{"formula": "Sn3Se4", "sg": "C2/m", "case": "(001)-oriented surface, film 6.2 angstroms in thickness", "xc": "r2SCAN+rVV10", "theoretical band gap [eV]": 1.0}
{"formula": "TiSiC2", "sg": "Pmc21", "case": "(110) surface, 11.4 Å film", "xc": "GGA-PBEsol", "theoretical band gap [eV]": 0.0}
{"formula": "Ga2NiRh3", "sg": "P-3m1", "case": "(11-20)-oriented surface, film 6.3 angstroms in thickness", "xc": "HSE", "theoretical band gap [eV]": 0.0}
{"formula": "Ta3Mo", "sg": "Immm", "case": "(010) surface, 6.9 Å film", "xc": "r2SCAN+SOC", "theoretical band gap [eV]": 0.0}
{"formula": "L21 AlCo2Zr", "case": "(110)-oriented surface, film 8.5 angstroms in thickness", "xc": "HSE12s", "theoretical band gap [eV]": 0.0}
{"formula": "AuPdCa2", "sg": "P2_1/m", "case": "(010)-oriented surface, film 6.7 angstroms in thickness", "xc": "r2SCAN+SOC", "theoretical band gap [eV]": 0.0}
{"formula": "Zn3Ti", "sg": "P6_3/mmc", "case": "(0001)-oriented surface, film 8.5 angstroms in thickness", "xc": "MS0", "theoretical band gap [eV]": 0.0}
{"formula": "Nb3Sc6Li2NaN12", "sg": "Fmm2", "xc": "r²SCAN", "theoretical band gap [eV]": 1.1}
{"formula": "tolovkite (IrSbS)", "sg": "P213", "case": "(001) surface, 9.0 Å film", "xc": "GGA-PBEsol", "theoretical band gap [eV]": 0.2}
{"formula": "LaC8", "sg": "P6/mmm", "case": "(10-11)-oriented surface, film 9.5 angstroms in thickness", "xc": "HISS+SOC", "theoretical band gap [eV]": 0.0}
{"formula": "BiSnInMg", "sg": "P4mm", "case": "(110)-oriented surface, film 14.6 angstroms in thickness", "xc": "GGA-PBEsol", "theoretical band gap [eV]": 0.0}
{"formula": "Hf3S2SeTe3", "sg": "Cm", "case": "nanosheet, thickness 1 layer", "xc": "TM", "theoretical band gap [eV]": 0.0}
{"formula": "AuAgCs3I", "sg": "C2/c", "xc": "HSE", "theoretical band gap [eV]": 2.1}
{"formula": "Pt5Cr3", "sg": "Cmmm", "xc": "PBEsol+DMFT", "theoretical band gap [eV]": 0.0}
{"formula": "VNb5", "sg": "C2/m", "case": "(110)-oriented surface, film 12.2 angstroms in thickness", "xc": "DFT-LDA", "theoretical band gap [eV]": 0.0}
{"formula": "C3NH5Br", "sg": "P-1", "case": "sheet, 2 layers", "xc": "r2SCAN+D3(BJ)", "theoretical band gap [eV]": 4.1}
{"formula": "Ti2MnRh2AuGa2", "sg": "P-4m2", "xc": "r2SCAN+rVV10", "theoretical band gap [eV]": 0.0}
{"formula": "InRuO4", "sg": "P2/c", "case": "(001)-oriented surface, film 7.8 angstroms in thickness", "xc": "HSE", "remark": "not the ground state", "theoretical band gap [eV]": 1.7}
{"formula": "Co3Fe3Mn2Hf4", "sg": "P-1", "xc": "HISS", "theoretical band gap [eV]": 0.0}
{"formula": "ScGeTe", "sg": "P4/nmm", "case": "(100)-oriented surface, film 13.4 angstroms in thickness", "xc": "HSE", "theoretical band gap [eV]": 0.0}
{"formula": "InAu2Zr2", "sg": "P4_2/mnm", "xc": "GGA-PBEsol", "theoretical band gap [eV]": 0.0}
{"formula": "AlRu4Ti3", "case": "(100) slab, film thickness ~9 Å, {110}-oriented with respect to the parent cubic axes", "xc": "HSE", "theoretical band gap [eV]": 0.0}
{"formula": "IrSbTe", "sg": "P2_13", "case": "(001)-oriented surface, film 12.8 angstroms in thickness", "xc": "r²SCAN", "theoretical band gap [eV]": 0.5}
{"formula": "ThFe2Ge2", "sg": "I4/mmm", "case": "(101) surface, 7.5 Å film", "xc": "HSE", "theoretical band gap [eV]": 0.0}
{"formula": "CrW4V5", "sg": "P4/mmm", "case": "(110)-oriented surface, film 8.5 angstroms in thickness", "xc": "HSE", "theoretical band gap [eV]": 0.0}
{"formula": "Sr4O3F2", "sg": "C2/m", "case": "(010)-oriented surface, film 7.2 angstroms in thickness", "xc": "HSE", "theoretical band gap [eV]": 3.0}
{"formula": "SnGeTe2", "sg": "Cm", "case": "(010) surface, 10.7 Å film", "xc": "HISS", "theoretical band gap [eV]": 0.7}
{"formula": "BiLa4Mg4Sb3O2", "sg": "Amm2", "xc": "r²SCAN", "theoretical band gap [eV]": 0.0}
{"formula": "MoNi2Si2", "sg": "P4/mbm", "case": "(100) surface, 16.8 Å film", "xc": "HSE", "theoretical band gap [eV]": 0.0}
{"formula": "WRu12", "sg": "Im-3", "case": "(001) surface, 3.6 Å film", "xc": "HISS", "theoretical band gap [eV]": 0.0}
{"formula": "AlPtLa2", "sg": "R3m", "case": "(11-20)-oriented surface, film 9.1 angstroms in thickness", "xc": "HSE", "theoretical band gap [eV]": 0.0}
{"formula": "MoRhP", "sg": "Pnma", "case": "(010) surface, 7.8 Å film", "xc": "HSE", "theoretical band gap [eV]": 0.0}